{"compound": "an isolated pair of neutral Mn and Re atoms", "system": "lowest electronic state found, head-on collision, by centre-of-mass energy", "method": "scalar-relativistic LDA", "remark": "not checked against measurements", "distance of closest approach (at 300 eV) [Å]": 0.839, "distance of closest approach (at 1000 eV) [Å]": 0.636, "distance of closest approach (at 3000 eV) [Å]": 0.4602}
{"compound": "an isolated pair of neutral Ge and W atoms", "system": "lowest electronic state found, head-on collision, by centre-of-mass energy", "method": "scalar-relativistic ωB97M-V", "remark": "not checked against measurements; lacks spin-orbit coupling, which matters here", "distance of closest approach (at 1 eV) [Å]": 1.863, "distance of closest approach (at 3 eV) [Å]": 1.775, "distance of closest approach (at 10 eV) [Å]": 1.605, "distance of closest approach (at 30 eV) [Å]": 1.392, "distance of closest approach (at 100 eV) [Å]": 1.127}
{"compound": "single gas-phase pair of neutral Na and Ru atoms", "system": "lowest electronic state found, head-on collision, by centre-of-mass energy", "method": "scalar-relativistic CCSD(T)", "remark": "not checked against measurements", "distance of closest approach (at 1000 eV) [Å]": 0.4926, "distance of closest approach (at 3000 eV) [Å]": 0.3242}
{"compound": "single gas-phase pair of neutral S and La atoms", "system": "lowest electronic state found, head-on collision, by centre-of-mass energy", "method": "scalar-relativistic Hartree-Fock", "remark": "not checked against measurements", "distance of closest approach (at 1000 eV) [Å]": 0.584, "distance of closest approach (at 3000 eV) [Å]": 0.3952}
{"compound": "single gas-phase pair of neutral Fe and Cu atoms", "system": "lowest electronic state found, head-on collision, by centre-of-mass energy", "method": "scalar-relativistic r2SCAN", "remark": "not checked against measurements", "distance of closest approach (at 1 eV) [Å]": 1.700, "distance of closest approach (at 3 eV) [Å]": 1.595, "distance of closest approach (at 10 eV) [Å]": 1.406, "distance of closest approach (at 30 eV) [Å]": 1.191, "distance of closest approach (at 100 eV) [Å]": 0.945, "distance of closest approach (at 300 eV) [Å]": 0.727}
{"compound": "single gas-phase pair of neutral He and Cu atoms", "system": "lowest electronic state found, head-on collision, by centre-of-mass energy", "method": "scalar-relativistic MP2", "remark": "not checked against measurements", "distance of closest approach (at 1 eV) [Å]": 1.499, "distance of closest approach (at 3 eV) [Å]": 1.203, "distance of closest approach (at 10 eV) [Å]": 0.969, "distance of closest approach (at 30 eV) [Å]": 0.764, "distance of closest approach (at 100 eV) [Å]": 0.537, "distance of closest approach (at 300 eV) [Å]": 0.3644}
{"compound": "single gas-phase pair of neutral Ne and Tl atoms", "system": "lowest electronic state found, head-on collision, by centre-of-mass energy", "method": "scalar-relativistic Hartree-Fock", "remark": "not checked against measurements; lacks spin-orbit coupling, which matters here", "distance of closest approach (at 1 eV) [Å]": 2.211, "distance of closest approach (at 3 eV) [Å]": 1.887, "distance of closest approach (at 10 eV) [Å]": 1.564, "distance of closest approach (at 30 eV) [Å]": 1.297, "distance of closest approach (at 100 eV) [Å]": 1.015}
{"compound": "single gas-phase pair of neutral Mn and In atoms", "system": "lowest electronic state found, head-on collision, by centre-of-mass energy", "method": "scalar-relativistic MP2", "remark": "not checked against measurements", "distance of closest approach (at 1 eV) [Å]": 2.269, "distance of closest approach (at 3 eV) [Å]": 2.015, "distance of closest approach (at 10 eV) [Å]": 1.691, "distance of closest approach (at 100 eV) [Å]": 1.099, "distance of closest approach (at 300 eV) [Å]": 0.839, "distance of closest approach (at 1000 eV) [Å]": 0.610}
{"compound": "single gas-phase pair of neutral V and Pt atoms", "system": "lowest electronic state found, head-on collision, by centre-of-mass energy", "method": "scalar-relativistic CCSD(T)", "remark": "not checked against measurements", "distance of closest approach (at 300 eV) [Å]": 0.855, "distance of closest approach (at 1000 eV) [Å]": 0.640, "distance of closest approach (at 3000 eV) [Å]": 0.4588}
{"compound": "an isolated pair of neutral Zn and Cs atoms", "system": "lowest electronic state found, head-on collision, by centre-of-mass energy", "method": "scalar-relativistic ωB97M-V", "remark": "not checked against measurements", "distance of closest approach (at 1 eV) [Å]": 2.741, "distance of closest approach (at 3 eV) [Å]": 2.253, "distance of closest approach (at 10 eV) [Å]": 1.800, "distance of closest approach (at 30 eV) [Å]": 1.459, "distance of closest approach (at 100 eV) [Å]": 1.136, "distance of closest approach (at 300 eV) [Å]": 0.890}
{"compound": "single gas-phase pair of neutral Na and Rb atoms", "system": "lowest electronic state found, head-on collision, by centre-of-mass energy", "method": "scalar-relativistic Hartree-Fock", "remark": "not checked against measurements", "distance of closest approach (at 1000 eV) [Å]": 0.4736, "distance of closest approach (at 3000 eV) [Å]": 0.309}
{"compound": "single gas-phase pair of neutral H and Bi atoms", "system": "lowest electronic state found, head-on collision, by centre-of-mass energy", "method": "scalar-relativistic r2SCAN", "remark": "not checked against measurements; lacks spin-orbit coupling, which matters here", "distance of closest approach (at 1 eV) [Å]": 1.282, "distance of closest approach (at 3 eV) [Å]": 1.197, "distance of closest approach (at 10 eV) [Å]": 1.027, "distance of closest approach (at 30 eV) [Å]": 0.816, "distance of closest approach (at 100 eV) [Å]": 0.574}
{"compound": "an isolated pair of neutral Ru atoms", "system": "lowest electronic state found, head-on collision, by centre-of-mass energy", "method": "scalar-relativistic MP2", "remark": "not checked against measurements", "distance of closest approach (at 100 eV) [Å]": 1.113, "distance of closest approach (at 300 eV) [Å]": 0.906, "distance of closest approach (at 1000 eV) [Å]": 0.686}
{"compound": "single gas-phase pair of neutral Li and Cs atoms", "system": "lowest electronic state found, head-on collision, by centre-of-mass energy", "method": "scalar-relativistic Hartree-Fock", "remark": "not checked against measurements", "distance of closest approach (at 1 eV) [Å]": 2.643, "distance of closest approach (at 3 eV) [Å]": 2.006, "distance of closest approach (at 10 eV) [Å]": 1.533, "distance of closest approach (at 30 eV) [Å]": 1.169, "distance of closest approach (at 100 eV) [Å]": 0.809, "distance of closest approach (at 300 eV) [Å]": 0.561}
{"compound": "single gas-phase pair of neutral W and Pt atoms", "system": "lowest electronic state found, head-on collision, by centre-of-mass energy", "method": "scalar-relativistic Hartree-Fock", "remark": "not checked against measurements", "distance of closest approach (at 300 eV) [Å]": 1.000, "distance of closest approach (at 1000 eV) [Å]": 0.769, "distance of closest approach (at 3000 eV) [Å]": 0.584}
{"compound": "single gas-phase pair of neutral Kr and Os atoms", "system": "lowest electronic state found, head-on collision, by centre-of-mass energy", "method": "scalar-relativistic LDA", "remark": "not checked against measurements", "distance of closest approach (at 300 eV) [Å]": 0.935, "distance of closest approach (at 1000 eV) [Å]": 0.691, "distance of closest approach (at 3000 eV) [Å]": 0.510}